First-principles data

| compound | symmetry | theory | bulk modulus [GPa] |
|---|---|---|---|
| rubidium tantalum nitride (RbTaN2) | Pna21, No. 33 | r²SCAN | 54 |